C substituting for Si at the coincidence interface of tetragonal WSi2(110) with Ta-terminated WC-type TaN(0001), substituting on the most open Si site, one solute atom per 0.71 nm², matched at 4:9 surface cells, rotated by 0.2°, TaN strained by 3.1% and 2.3% / r2SCAN (remark: not checked against measurements; an idealized interface, with no sites tried inside the TaN; the solute relaxes over 1 Å off that site) / segregation energy from a substitutional site in bulk WSi2 (negative if bound) -2.02 eV
hexagonal gallium phosphide in P63mc, hexagonal, hexagonal wurtzite, tensile loading parallel to [0001], cell otherwise free to deform / r2SCAN / distance between the Ga-P neighbours that the load stretches most (at 12.5% tensile strain) 2.646 Å / distance between the Ga-P neighbours that the load stretches most (at 15% tensile strain) 2.736 Å / distance between the Ga-P neighbours that the load stretches most (at 16.2% tensile strain) 2.786 Å / distance between the Ga-P neighbours that the load stretches most (at 17.5% tensile strain) 2.840 Å
N_O near the SiO2/Al0.25Ga0.75N polar-face interfaces, interface 2 between Al0.25Ga0.75N (N face, (000-1)) and amorphous SiO2, 5.5 Å into the SiO2, 2 Si nearest neighbours / HSE06 (remark: one site in one model; not converged with the cell's size; an unsure charge correction; this method missed its lab check; includes rebonding) / vertical level above valence band of Al0.25Ga0.75N (charge +3 to +2) 2.19 eV / relaxation energy after the vertical transition (charge +3 to +2) 1.86 eV / mass-weighted displacement ΔQ between the charge states (+3/+2) 6.5 amu^½ Å
a-Nb2O5, reaction Nb-O + NH3 → Nb-NH2 + H-O of one molecule with one Nb-O bond, at a representative 2.05 Å Nb–O bond, attacked Nb coordinated by 7 O, leaving O by 2 Nb, Nb–O–Nb angle 110°, before adsorption of the molecule / r2SCAN+rVV10 (remark: a learned potential made the glass) / Bader charge of the attacked Nb 2.85 e / Bader charge of the leaving O -1.05 e
rock-salt magnesium oxide, Mg-site Zn (Zn(Mg)), charge +1, spin 1/2, about D2h symmetry, nucleus: O with 6 Mg at 2.08 to 2.12 Å, 3.0 Å from the atom with the most spin, mean of 4 alike / HSE06 / principal ¹⁷O hyperfine value (smallest in size) 1.16 MHz / principal ¹⁷O hyperfine value (middle in size) 1.18 MHz / principal ¹⁷O hyperfine value (largest in size) -4.11 MHz / core-polarization part of the isotropic ¹⁷O hyperfine coupling 1.40 MHz
SiO2/4H-SiC(11-20), Si atom (bonded to 2 O at 1.62 to 1.84 Å and 2 C at 1.85 to 1.87 Å; 1.9 Å from the defect's centre; 0.7 Å into the 4H-SiC from the interface) at a C vacancy (charge +2; 0.8 Å into the 4H-SiC from the interface) in a stack / r2SCAN ΔSCF on HSE06 geometries (remark: atoms' shifts narrowly missed their lab check; one small model of the interface; atoms move off their sites; the frozen core made Si's shifts 12% too large in test molecules) / core-level Si 2p binding-energy shift (relative to the same atom without the defect) 2.18 eV
m-hafnium oxide, complex of Hf-site In and O-site S (In(Hf)–S(O)), charge -1, on the O site with 3 Hf at 2.04 to 2.14 Å, atom: S with 1 In at 2.32 Å, 4 Hf at 2.41 to 3.10 Å and 6 O at 2.71 to 2.93 Å, part of the defect / PBEsol ΔSCF on r2SCAN geometries (remark: such values missed their lab check, which had only other elements) / core-level S 2p binding-energy shift (relative to S on O's site at charge 0) -0.01 eV
clean θ-phase TaN(0001) surface with tantalum termination, etch step CH3Cl(g) → CH3 (on 3 Ta) + Cl (on 3 Ta) (CH3Cl breaking its C-Cl bond), 0.89 nm² supercell / RPBE//r2SCAN+rVV10 (remark: not checked against measurements; its electronic state is in doubt; the surface is metastable, as it has a lower form) / activation barrier (from the adsorbed state) 0.09 eV / transition-state energy (relative to the separated reactants) -0.14 eV / reverse barrier 3.00 eV
ruthenium in P63/mmc, hexagonal, ordered W-for-Ru substitution (1 per 16 Ru sites), Ru15W (P-6m2), uncharged cell, stretched in the [0001] direction with all other strains free to relax / r2SCAN (remark: not checked against measurements; earlier instabilities weren't tested; the pure host has one before its peak) / ideal tensile strength (first peak of the true stress) 46.3 GPa / engineering tensile strain at the peak stress 11.2 %
O vacancy near the o-HfO2(100)/a-SiO2 interface, 3.0 Å into the orthorhombic HfO2 from interface 1, at a site bonded to 4 Hf, Fermi level at the VBM of orthorhombic HfO2, against O2 molecules / r2SCAN (remark: one site in one model; not checked against measurements) / formation energy (charge +2) -0.01 eV / formation energy (charge +1) 3.26 eV / formation energy (charge 0) 6.67 eV / formation energy (charge -1) 11.24 eV / formation energy (charge -2) 15.71 eV
hydroxylated α-cristobalite SiO2(101) (single silanols, 4.9 OH/nm²), band of the Si-O stretch of OH bonded to Si (mixed with the motion of the slab's own bonds; the higher in wavenumber of 2 such; 3 modes per cell) at the reacting site after the step O-MoCl4* + BEt3 → O-MoEtCl3* + BEt2Cl (earlier: MoCl5 binds at O-H and loses Cl as HCl), 1.6 nm² surface cell / PBEsol (remark: such values missed their lab check in r2SCAN+rVV10; the product may have lower forms) / harmonic wavenumber (intensity-weighted mean) 949 cm-1
hexagonal vanadium aluminum carbide in P63/mmc, hexagonal, migration of the Au interstitial / RPBE on r2SCAN geometries (remark: not checked against measurements) / migration barrier (within the (001) plane) 0.25 eV / upper bound on the migration barrier (in all three dimensions) 7.93 eV / solution energy at the highest saddle (against bulk Au) 3.14 eV